[rev-vdW-DF2] Al(N(CH3)2)2F* → Al(N(CH3)2)2* + F* on the Al-terminated Ni2Al3(10-11) surface (remark: this method missed its lab check): activation barrier from the adsorbed reactant = 1.19 eV, energy of the transition state relative to the gas-phase reactant = -2.15 eV